Calculated properties

When GaAlSb₂ [P3m1] is calculated with r²SCAN+D4, the stiffness matrix element C33 is 124.3 GPa, the stiffness matrix element C44 is 26.50 GPa, the Poisson's ratio from the Hill-averaged bulk and shear moduli is 0.256, the Vickers hardness HV from an empirical formula is 4.953 GPa, the polycrystalline longitudinal sound velocity is 4.524 km/s and the transverse wave speed cT in a polycrystalline solid is 2.589 km/s. Measurements on Al0.5Ga0.5Sb (alloy, F-43m) find a Knoop hardness of 335 kgf/mm² (polycrystal).